HgTl₄P₄Te (R3m) was studied in DFT-LDA, where its bulk modulus B0 equals 54 GPa.